Simulation summary

We ran HSE06 on rhombohedral ordered Hg0.5Cd0.5Se [R3m, no. 160] and found that its calculated minimum direct band gap is 0.449 eV.